Computed values

1. IrIn2 (space group Fddd): r²SCAN shear modulus 37 GPa, elastic modulus 100 GPa
2. Ra4TiO6 (space group I4/mmm): r²SCAN shear modulus 40 GPa, elastic modulus 104 GPa
3. Zn3PtW4O16 (space group P-1): r²SCAN+U shear modulus 48 GPa, elastic modulus 127 GPa
4. Cd2TiGeO6 (space group P21/c): r²SCAN shear modulus 105 GPa, elastic modulus 271 GPa
5. Ta3Au2C2 (space group R-3m): r²SCAN shear modulus 85 GPa, elastic modulus 225 GPa
6. Magnéli phase Ti8O15: r²SCAN shear modulus 99 GPa, elastic modulus 255 GPa
7. Mn9Pd10Ge8 (space group Cm): r²SCAN shear modulus 38 GPa, elastic modulus 104 GPa
8. LiMg2InTe4 (space group I-42m): r²SCAN+rVV10 shear modulus 12 GPa, elastic modulus 33 GPa
9. TmNi4P2 (space group P42/mnm): r²SCAN shear modulus 86 GPa, elastic modulus 224 GPa
10. BaMg3GeBiI (space group P-3m1): r²SCAN+rVV10 shear modulus 16 GPa, elastic modulus 41 GPa
11. Ni3Ti-type ZrPd3: r²SCAN shear modulus 85 GPa, elastic modulus 222 GPa
12. MgTi6C3O6 (space group P-31m): r²SCAN shear modulus 104 GPa, elastic modulus 253 GPa
13. GdAlTiO5 (space group Pbam): r²SCAN+U shear modulus 99 GPa, elastic modulus 252 GPa
14. La2Cu2In (space group P4/mbm): r²SCAN shear modulus 21 GPa, elastic modulus 57 GPa
15. CuPt2Ru2IrO12 (space group Cmmm): r²SCAN shear modulus 92 GPa, elastic modulus 245 GPa
16. Cu3MgCdIn3Si4S16 (space group Pc): r²SCAN shear modulus 21 GPa, elastic modulus 54 GPa
17. Ag2MgSn3Se4S4 (space group C2/m): r²SCAN shear modulus 23 GPa, elastic modulus 62 GPa
18. CaScAlSiO6 (space group P21/c): r²SCAN shear modulus 66 GPa, elastic modulus 168 GPa
19. Rb3Mo2O8 (space group C2/m): r²SCAN+U shear modulus 12 GPa, elastic modulus 31 GPa
20. Cs2Rb6K6Si4Te3F24 (space group I4mm): r²SCAN shear modulus 8 GPa, elastic modulus 20 GPa
21. CdTeI6 (space group R3): r²SCAN+rVV10 shear modulus 8 GPa, elastic modulus 20 GPa
22. ordered Ga0.875Al0.125As (space group F-43m): r²SCAN+rVV10 shear modulus 47 GPa, elastic modulus 117 GPa
23. Rb4Li4Cu2Ga2Se5S3 (space group C2): r²SCAN shear modulus 16 GPa, elastic modulus 40 GPa
24. KGaTe2 (space group C2/c): r²SCAN+rVV10 shear modulus 6 GPa, elastic modulus 15 GPa
25. Ra2BaLaPd4 (space group Pmm2): r²SCAN shear modulus 14 GPa, elastic modulus 37 GPa
26. Zn(NH2)F (space group P212121): r²SCAN+rVV10 shear modulus 18 GPa, elastic modulus 46 GPa
27. TaNb38O40 (space group P1): r²SCAN shear modulus 143 GPa, elastic modulus 362 GPa
28. Na2SnO3 (space group C2/c): r²SCAN shear modulus 62 GPa, elastic modulus 152 GPa
29. Ca5YWO7F5 (space group P1): r²SCAN+rVV10 shear modulus 54 GPa, elastic modulus 139 GPa
30. Ag15ZnSiP15N32 (space group I-4): GGA-PBEsol shear modulus 83 GPa, elastic modulus 219 GPa
31. Lu2Co(SeO4)2(TeO3)2 (space group P-1): r²SCAN+U shear modulus 27 GPa, elastic modulus 67 GPa
32. ordered Sn0.5Si0.5S2 (space group I-4): r²SCAN shear modulus 14 GPa, elastic modulus 34 GPa